{"formula": "the aqueous cleavage of the Si-H bond of SiH(GeH3)(OH)-H (a cluster model of SiGe) by water", "case": "3 further explicit waters, in pure water, associative path", "xc": "PBE0-D3(BJ)/SMD//B3LYP-D4", "remark": "this method missed its lab check", "Gibbs energy barrier at 25 °C (largest rise from the reactants or any minimum reached first) [kJ/mol]": 93.8, "log10 of the Eyring rate per bond in s⁻¹ (25 °C, in pure water)": -3.6}
{"formula": "aqueous-phase attack of H2O on the oxide of SiGe (modeled by the Ge(OH)3-OSiH3 cluster) with rupture of the Ge–O bond", "case": "1 extra explicit H2O, pure water, associative mechanism", "xc": "ωB97M-V/SMD//B3LYP-D4", "remark": "this method missed its lab check", "Gibbs energy barrier at 25 °C (largest rise from the reactants or any minimum reached first) [kJ/mol]": 79.1, "log10 of the Eyring rate per bond in s⁻¹ (25 °C, in pure water)": -1.1}
{"formula": "aqueous cleavage of the Sn-O bond of Sn(OH)3-OZn(OH)(H2O)2 (a cluster model of an oxide of In, Ga, Zn or Sn, such as IGZO or ITO) by oxalic acid", "case": "+3 explicit H₂O, c(etchant) = 1 mol/L, metal first coordinates the entering group, alternative to the most favorable path found", "xc": "r2SCAN-D4/SMD//B3LYP-D4", "remark": "this method missed its lab check; the metal has fewer neighbors than in many solids, so may react far more easily than its film; the metal may hold too few waters; ωB97M-V's barriers on metals are below measured ones; forms with a further bridge, which can be much lower, were left out", "Gibbs energy barrier at 25 °C (largest rise from the reactants or any minimum reached first) [kJ/mol]": 44.6}
{"formula": "the aqueous cleavage of the Si-Si bond of Si(SiH3)(OH)2-SiH3 (a cluster model of silicon) by water", "case": "1 further explicit water, in pure water, associative path", "xc": "PBE0-D3(BJ)/SMD//B3LYP-D4", "remark": "this method missed its lab check", "Gibbs energy barrier at 25 °C (largest rise from the reactants or any minimum reached first) [kJ/mol]": 110.9, "log10 of the Eyring rate per bond in s⁻¹ (25 °C, in pure water)": -6.6}
{"formula": "HF-induced splitting of Si(OH)F2-OSiH3 (SiO2 model cluster) at its Si–O bond under aqueous conditions", "case": "no added explicit waters, c(etchant) = 1 mol dm⁻³, alternative associative mechanism, the lowest path found being another", "xc": "DLPNO-CCSD(T)/CBS//B3LYP-D4 plus ωB97M-V/SMD solvation", "remark": "this method missed its lab check", "Gibbs energy barrier at 25 °C (largest rise from the reactants or any minimum reached first) [kJ/mol]": 112.3}
{"formula": "H3PO4-mediated Si–N bond breaking with H3O⁺ participation in the Si(NHSiH3)(NH2)2-NH2 cluster model of SiN_x in aqueous media", "case": "3 more H2O in the explicit shell, preassociated etchant at 1 mol/L, a further (second) alternative to the lowest route, associative", "xc": "ωB97M-V/C-PCM//B3LYP-D4", "remark": "this method missed its lab check; ωB97M-V's Si-N barriers are far below those from measured etch rates", "Gibbs energy barrier at 25 °C (largest rise from the reactants or any minimum reached first) [kJ/mol]": 44.4}
{"formula": "aqueous cleavage of the Sn-O bond of Sn(CH3)(OH)2-OSn(OH)2CH3 (a cluster model of a tin-oxo resist) by HO2⁻ (keeping its O-O bond)", "case": "3 additional explicit H₂O, etchant at 1 mol L⁻¹, path starting with binding of the new group at the metal center", "xc": "ωB97M-V/C-PCM//B3LYP-D4", "remark": "this method missed its lab check; a lower path may exist; the metal has fewer neighbors than in many solids, so may react far more easily than its film; the metal may hold too few waters; ωB97M-V's barriers on metals are below measured ones; forms with a further bridge, which can be much lower, were left out", "Gibbs energy barrier at 25 °C (largest rise from the reactants or any minimum reached first) [kJ/mol]": 36.0, "log10 of the Eyring rate per bond in s⁻¹ (25 °C, 1 mol/L of etchant)": 6.5}
{"formula": "H3O⁺-assisted hydrolysis of Sn(OH)3–OSn(OH)3 (a cluster mimicking SnO2) at the Sn–O bond in water", "case": "with 2 extra water molecules treated explicitly, 1 mol L⁻¹ etchant, via hydrolysis", "xc": "LC-ωPBE-D3(BJ)/SMD//B3LYP-D4", "remark": "this method missed its lab check; rough, as its top isn't a saddle; the metal has fewer neighbors than in many solids, so may react far more easily than its film; the metal may hold too few waters; ωB97M-V's barriers on metals are below measured ones; forms with a further bridge, which can be much lower, were left out", "Gibbs energy barrier at 25 °C (largest rise from the reactants or any minimum reached first) [kJ/mol]": 45.1, "log10 of the Eyring rate per bond in s⁻¹ (25 °C, 1 mol/L of etchant)": 4.9}